The initial uptake of MoCl5 after the inhibitor 1,3-dimethylimidazol-2-ylidene (100 Pa; a full layer wherever it stays) on bare W(110) versus amorphous Si3N4 with 4.3 NH2 and 4.3 NH per nm² (precursor at 10 Pa) was studied in transition-state theory on r2SCAN+rVV10 (no better than guessing on published processes) (remark: this method missed its lab check on sticking probabilities; first steps on ideal surfaces, not a film's selectivity; one patch of a glass that a learned potential made; the slab has a lower form; this approach missed its lab check on selectivity; uptake on Si3N4 may be too high; uptake on W(110) may be too high), where its log10 of the W(110)/Si3N4 uptake rate ratio at 250 °C equals 0.0, its log10 of the W(110)/Si3N4 uptake rate ratio at 400 °C equals 0.1 and its log10 of the W(110)/Si3N4 uptake rate ratio at 550 °C equals 0.5.